Simulation summary

According to r2SCAN, an N vacancy near the interface of Si₃N₄ deposited on the polar faces of Al₀.₂₅Ga₀.₇₅N (5.9 Å into the Al0.25Ga0.75N from interface 2, the N face, (000-1), of Al0.25Ga0.75N against Si3N4, total charge +2, reaction: H in the N vacancy → the vacancy + H on a nearby anion) (remark: one path at one site in one model; not checked against measurements) has an ETS − EIS of 2.23 eV, an Ea,rev of 1.79 eV and a reaction energy ΔEr (EFS − EIS) of 0.43 eV.